Computed values

amorphous Si3N4 surface with 4.3 NH2 nm⁻² and 4.3 NH nm⁻², reaction N-H* + MoCp2H2 → N-MoH2(C5H5)* + CpH (MoCp2H2 = bis(cyclopentadienyl)dihydridomolybdenum) at a full inhibitor layer of acetylacetone (enol) (bound by Hacac + NH2* → C5H7O2* + NH3; 3.4 per nm²), less one molecule per cell,, surface cell area 1.16 nm² by rev-vdW-DF2//r2SCAN+rVV10 (remark: not checked against measurements; a spectator ligand has slipped on or left its metal; its edge-sharing tetrahedra may be unusually reactive; one patch of a glass that a learned potential made; the slab has a lower form) => ETS relative to the separated reactants 2.62 eV, activation barrier from the adsorbed state 3.29 eV, ΔETS, inhibited minus uninhibited surface, each at its best site 1.26 eV
OH-terminated amorphous Al2O3 (7.2 OH nm⁻²), reaction [C4H4N]* + MoCl5 → Cl* + [C4H4N]MoCl4 at a full inhibitor layer of pyrrole (bound by pyrrole + OH* → C4H4N* + H2O; 2.7 per nm²), surface cell area 1.11 nm² by optB88-vdW//r2SCAN+rVV10 (remark: not checked against measurements; from a constrained structure, not a true saddle; one patch of a glass that a learned potential made; the slab has a lower form) => ETS relative to the separated reactants 0.21 eV, activation barrier from the adsorbed state 1.75 eV
OH-terminated amorphous HfO2 (6.7 OH nm⁻²), reaction O-H* + HfCp(NMe2)3 → O-Hf(C5H5)(NMe2)2* + HNMe2 (HfCp(NMe2)3 = (cyclopentadienyl)tris(dimethylamido)hafnium) at a full inhibitor layer of pyrrole (bound by pyrrole + OH* → C4H4N* + H2O; 3.3 per nm²), surface cell area 1.19 nm² by ωB97M-V//r2SCAN+rVV10 (remark: not checked against measurements; one patch of a glass that a learned potential made) => ETS relative to the separated reactants 0.78 eV, activation barrier from the adsorbed state 1.96 eV, ΔETS, inhibited minus uninhibited surface, each at its best site 2.59 eV
OH-terminated amorphous SiO2 (4.1 OH nm⁻²), reaction O-H* + HfCp2Cl2 → O-Hf(C5H5)2Cl* + HCl (HfCp2Cl2 = dichlorobis(cyclopentadienyl)hafnium) at a full inhibitor layer of bis(dimethylamino)dimethylsilane (bound by SiMe2(NMe2)2 + H* → SiC4H12N* + C2H7N; 2.1 per nm²), less one molecule per cell,, surface cell area 1.45 nm² by r2SCAN+rVV10 (remark: not checked against measurements; one patch of a glass that a learned potential made; the reference layer relaxed to a lower form; the slab has a lower form) => ETS relative to the separated reactants 0.34 eV, activation barrier from the adsorbed state 1.20 eV, ΔETS, inhibited minus uninhibited surface, each at its best site 0.78 eV, reaction energy to the adsorbed products, relative to the separated reactants -0.08 eV, E(separated products) − E(separated reactants) 0.09 eV
Si44N62H26 model of a-SiN:H with 20% hydrogen content, reaction Si-H + HF → Si-F + H2 of one molecule with one Si-H bond, single representative bond, r = 1.47 Å, attacked Si: r(Si-H) = 1.47 Å, r(Si-N) = 1.74/1.75/1.77 Å, leaving H: bound to 1 Si by r2SCAN on r2SCAN+rVV10 geometries (remark: barely checked against measurements; the glass is a bond-switching model; probably about 0.2 eV too low, to judge by coupled cluster on molecules) => energy of the activated complex relative to the free gas and the bare glass 1.35 eV, ETS − E(lowest state of the molecule beside the bond) 1.97 eV
wurtzite CoO(0001) with 5.7 bridging OH per nm² (a model of cobalt's native oxide), reaction O-H* + Hf(NMe2)4 → O-Hf(NMe2)3* + HNMe2 (Hf(NMe2)4 = tetrakis(dimethylamido)hafnium) at a full inhibitor layer of aniline (bound by aniline + OH* → C6H6N* + H2O; 3.6 per nm²), 1.40 nm² cell by r2SCAN+rVV10 (remark: not checked against measurements) => ETS relative to the separated reactants 0.27 eV, activation barrier from the adsorbed state 1.08 eV
clean Cu(111) surface, reaction RuCp2 → C10H9Ru* + H* (by C-H scission; RuCp2 = bis(cyclopentadienyl)ruthenium) at a full inhibitor layer of butanethiol (bound by BuSH → C4H9S* + ½ H2; 6.1 per nm²), less one molecule per cell,, surface cell area 1.48 nm² by optB88-vdW//r2SCAN+rVV10 (remark: not checked against measurements) => ETS relative to the separated reactants 2.01 eV, activation barrier from the adsorbed state 2.48 eV, ΔETS, inhibited minus uninhibited surface, each at its best site 1.61 eV, reaction energy to the adsorbed products, relative to the separated reactants 1.54 eV
clean Co(0001) surface, reaction [C5H7O2]* + HfCl4 → Cl* + [C5H7O2]HfCl3* at a full inhibitor layer of acetylacetone (enol) (bound by Hacac → C5H7O2* + ½ H2; 2.7 per nm²), less one molecule per cell,, surface cell area 1.47 nm² by rev-vdW-DF2//r2SCAN+rVV10 (remark: not checked against measurements; a higher saddle may lie on the way; from a constrained structure, not a true saddle) => ETS relative to the separated reactants -1.93 eV, activation barrier from the adsorbed state 0.03 eV
amorphous Si28B24N54C8H10 cell representing SiBCN with 8 at.% H, reaction B-N + H2O → B-OH + H-N of one molecule with one B-N bond, representative site, bond length 1.51 Å, first shell of attacked B: 2 N + 1 C, first shell of leaving N: 1 B + 2 Si at 124° and 140° to the bond by PBE0-D3(BJ) on r2SCAN+rVV10 geometries (remark: barely checked against measurements; the glass is a bond-switching model; this glass's gap and easiest reactions may be those of defects; probably about 0.2 eV too low, to judge by coupled cluster on molecules) => energy of the activated complex relative to the free gas and the bare glass 0.89 eV, ETS − E(lowest state of the molecule beside the bond) 1.39 eV
clean TiN(100), reaction [C2H3O2]* + Mo(PhEt)2 → [C2H3O2]Mo(PhEt)* + PhEt (Mo(PhEt)2 = bis(ethylbenzene)molybdenum) at a full inhibitor layer of acetic acid (bound by AcOH → C2H3O2* + ½ H2; 5.6 per nm²), surface cell area 1.78 nm² by optB88-vdW//r2SCAN+rVV10 (remark: not checked against measurements; a spectator ligand has slipped on or left its metal; an unconfirmed saddle) => ETS relative to the separated reactants 2.85 eV, activation barrier from the adsorbed state 3.59 eV
clean W(110) surface, reaction [C2H5O]* + Ru(EtCp)2 → EtCp* + [C2H5O]Ru(EtCp) (Ru(EtCp)2 = bis(ethylcyclopentadienyl)ruthenium) at a full inhibitor layer of ethanol (bound by EtOH → C2H5O* + ½ H2; 6.7 per nm²), less one molecule per cell,, surface cell area 1.48 nm² by optB88-vdW//r2SCAN+rVV10 (remark: not checked against measurements; an inhibitor lifts off the surface, over an unknown barrier; includes a rearrangement of the surface; the reference layer relaxed to a lower form; the top may be a constrained point on the way into the layer) => ETS relative to the separated reactants 2.45 eV
bare Ru(0001), reaction [C6H17N2Si]* + RuCp2 → C5H5* + [C6H17N2Si]Ru(C5H5)* (RuCp2 = bis(cyclopentadienyl)ruthenium) at a full inhibitor layer of bis(dimethylamino)dimethylsilane (bound by SiMe2(NMe2)2 → SiC6H17N2* + ½ H2; 1.9 per nm²), less one molecule per cell,, 1.57 nm² cell by r2SCAN+rVV10 (remark: not checked against measurements; from a constrained structure, not a true saddle) => ETS relative to the separated reactants 0.49 eV, activation barrier from the adsorbed state 1.53 eV
bare Mo(110), reaction SiH2(NEt2)2 → C8H21N2Si* + H* (by C-H scission; SiH2(NEt2)2 = bis(diethylamino)silane) at a full inhibitor layer of butanethiol (bound by BuSH → C4H9S* + ½ H2; 5.9 per nm²), 1.54 nm² cell by rev-vdW-DF2//r2SCAN+rVV10 (remark: not checked against measurements; from a constrained structure, not a true saddle) => ETS relative to the separated reactants 4.76 eV, activation barrier from the adsorbed state 5.22 eV, ΔETS, inhibited minus uninhibited surface, each at its best site 7.33 eV
clean Pt(111) surface, reaction MoO2Cl2 → MoO2Cl* + Cl* at a full inhibitor layer of trimethoxy(propyl)silane (bound by Si(nPr)(OMe)3 → SiC6H15O3* + ½ H2; 1.8 per nm²), less one molecule per cell,, surface cell area 1.67 nm² by r2SCAN+rVV10 (remark: not checked against measurements; an unconfirmed saddle) => ETS relative to the separated reactants -2.19 eV, ΔETS, inhibited minus uninhibited surface, each at its best site -0.60 eV
amorphous WO3 surface bearing 4.1 OH groups per square nanometer, a model of the native oxide on W metal, reaction [C4H12NSi]H* + Hf(NMe2)4 → [C4H12NSi]Hf(NMe2)3* + HNMe2 (Hf(NMe2)4 = tetrakis(dimethylamido)hafnium) at a full inhibitor layer of bis(dimethylamino)dimethylsilane (bound by SiMe2(NMe2)2 + 2 H* → SiC4H13N* + C2H7N; 2.0 per nm²), surface cell area 1.46 nm² by optB88-vdW//r2SCAN+rVV10 (remark: not checked against measurements; a structure isn't fully relaxed; from a constrained structure, not a true saddle; one patch of a glass that a learned potential made; other bonds change too; the reference layer relaxed to a lower form) => ETS relative to the separated reactants 0.34 eV
amorphous Si40O40N18C10H14 cell representing SiOCN with 11 at.% H, reaction Si-O + H2O → Si-OH + H-O of one molecule with one Si-O bond, mean from a sample of 3 typical bonds by rev-vdW-DF2 on r2SCAN+rVV10 geometries (remark: barely checked against measurements; the glass is a bond-switching model; probably about 0.2 eV too low, to judge by coupled cluster on molecules; at some sites the attacked bond doesn't fully break) => energy of the activated complex relative to the free gas and the bare glass 1.47 eV, ETS − E(lowest state of the molecule beside the bond) 2.03 eV
amorphous MgSiO3, reaction Si-O + H2O → Si-OH + H-O of one molecule with one Si-O bond, at one 1.62 Å bond picked as typical, with the attacked Si bonded to 4 O, and the leaving O to 2 Si at an angle of 122° to the bond by r2SCAN on r2SCAN+rVV10 geometries (remark: barely checked against measurements; a learned potential made the glass; other bonds change too; probably about 0.2 eV too low, to judge by coupled cluster on molecules; the search is unsure in glasses with a metal; the highest of 2 saddles; the attacked bond doesn't fully break) => energy of the activated complex relative to the free gas and the bare glass 1.03 eV
non-crystalline Zr2Al2O7, reaction Al-O + NH3 → Al-NH2 + H-O of one molecule with one Al-O bond, for cleavage of an individual 1.83 Å Al–O bond chosen for a low-lying transition state, target Al bearing 5 O, departing O shared by 2 Al and 1 Zr at 111° and 127° to that bond by r2SCAN on r2SCAN+rVV10 geometries (remark: barely checked against measurements; a learned potential made the glass; other bonds change too; probably about 0.2 eV too low, to judge by coupled cluster on molecules; the search is unsure in glasses with a metal; the attacked bond doesn't fully break) => energy of the activated complex relative to the free gas and the bare glass 1.32 eV, ETS − E(lowest state of the molecule beside the bond) 1.30 eV
Cu native-oxide surrogate, Cu2O(100) with 5.6 bridging OH per square nanometer, reaction C3H9OSi* + H2 → C3H10OSi + H* at a full inhibitor layer of (dimethylamino)trimethylsilane (bound by SiMe3(NMe2) + H* → SiC3H9* + C2H7N; 2.8 per nm²), surface cell area 1.43 nm² by r2SCAN+rVV10 (remark: this method missed its lab check on layers' densities and losses; a higher saddle may lie on the way) => ETS relative to the separated reactants 0.89 eV, largest barrier from any local minimum along the path 0.68 eV
non-crystalline As2Se3, reaction As-Se + H2O → As-OH + H-Se of one molecule with one As-Se bond, for one representative 2.43 Å As–Se bond, attacked As coordinated by 3 Se, leaving Se by 2 As, As–Se–As angle 98° by r2SCAN on r2SCAN+rVV10 geometries (remark: barely checked against measurements; a learned potential made the glass; probably about 0.2 eV too low, to judge by coupled cluster on molecules) => energy of the activated complex relative to the free gas and the bare glass 1.48 eV, ETS − E(lowest state of the molecule beside the bond) 1.58 eV
amorphous TiO2 with 4.1 OH per nm², reaction [C5H6N]* + Ru(tmm)(CO)3 → [C5H6N]Ru(tmm)(CO)2* + CO (Ru(tmm)(CO)3 = tricarbonyl(trimethylenemethane)ruthenium) at a full inhibitor layer of pyridine (bound by pyridine + H* → C5H6N*; 1.4 per nm²), less one molecule per cell,, 1.46 nm² cell by rev-vdW-DF2//r2SCAN+rVV10 (remark: not checked against measurements; an unconfirmed saddle; one patch of a glass that a learned potential made) => ETS relative to the separated reactants 1.50 eV, activation barrier from the adsorbed state 2.06 eV
a-MoO3 surface (4.1 OH nm⁻²) representing the native oxide of molybdenum, reaction SiMe2(NMe2)2 → SiMe2(NMe2)* + NMe2* (SiMe2(NMe2)2 = bis(dimethylamino)dimethylsilane), surface cell area 1.46 nm² by optB88-vdW//r2SCAN+rVV10 (remark: r2SCAN+rVV10 missed its lab check on barriers; a structure isn't fully relaxed; one patch of a glass that a learned potential made) => ETS relative to the separated reactants -0.19 eV
amorphous hydrogenated silicon carbide (a-SiC:H) containing 42 at.% hydrogen (Si40C44H60 model), reaction Si-Si + HF → Si-F + H-Si of one molecule with one Si-Si bond, at one 2.4 Å bond selected for low transition-state energy, attacked Si coordinated by 3 C and 1 Si, leaving Si by 3 C and 1 Si, its other bonds at 96°, 101° and 118° to the breaking bond by r2SCAN on r2SCAN+rVV10 geometries (remark: barely checked against measurements; the glass is a bond-switching model; other bonds change too; probably about 0.2 eV too low, to judge by coupled cluster on molecules) => energy of the activated complex relative to the free gas and the bare glass 0.82 eV, ETS − E(lowest state of the molecule beside the bond) 1.09 eV
non-crystalline HfSiO4, reaction Hf-O + H2O → Hf-OH + H-O of one molecule with one Hf-O bond, one representative site: d(Hf–O) = 1.98 Å, ∠Hf–O–Si = 134°, attacked Hf neighbors 6 O, leaving O neighbors 1 Si + 1 Hf by PBE0-D3(BJ) on r2SCAN+rVV10 geometries (remark: barely checked against measurements; a learned potential made the glass; other bonds change too; probably about 0.2 eV too low, to judge by coupled cluster on molecules; the search is unsure in glasses with a metal; the attacked bond doesn't fully break) => energy of the activated complex relative to the free gas and the bare glass 0.60 eV
non-crystalline Si2N2O, reaction Si-N + H2O → Si-OH + H-N of one molecule with one Si-N bond, one bond selected for low ETS, r = 1.79 Å, CN(attacked Si) = 4 N, CN(leaving N) = 3 Si, θ(Si–N–Si) = 93° and 156° relative to the bond by r2SCAN on r2SCAN+rVV10 geometries (remark: barely checked against measurements; a learned potential made the glass; probably about 0.2 eV too low, to judge by coupled cluster on molecules) => energy of the activated complex relative to the free gas and the bare glass 0.17 eV, ETS − E(lowest state of the molecule beside the bond) 0.40 eV
x = 1.75 composition of a-SiOₓ modeled by Si40O70, reaction Si-O + H2O → Si-OH + H-O of one molecule with one Si-O bond, for one representative 1.62 Å Si–O bond, attacked Si coordinated by 4 O, leaving O by 2 Si, Si–O–Si angle 127° by r2SCAN+rVV10 (remark: barely checked against measurements; the glass is a bond-switching model; probably about 0.2 eV too low, to judge by coupled cluster on molecules) => energy of the activated complex relative to the free gas and the bare glass 1.24 eV, ETS − E(lowest state of the molecule beside the bond) 1.68 eV
amorphous SiO2 with one OH group to six Si (modelled as Si36O75H6), reaction Si-O + HCl → Si-Cl + H-O of one molecule with one Si-O bond, at one 1.61 Å bond picked for a low product, with the attacked Si bonded to 4 O, and the leaving O to 2 Si at an angle of 141° to the bond by PBE0-D3(BJ) on r2SCAN+rVV10 geometries (remark: barely checked against measurements; the glass is a bond-switching model; probably about 0.2 eV too low, to judge by coupled cluster on molecules) => energy of the activated complex relative to the free gas and the bare glass 1.12 eV, ETS − E(lowest state of the molecule beside the bond) 1.32 eV